According to DFT (PBE), double perovskite Sr2MgWO6 (space group I4/m) (at 10 GPa) (remark: doubtful) has a hole effective mass m_h* harmonically averaged over directions of 1.887 m0.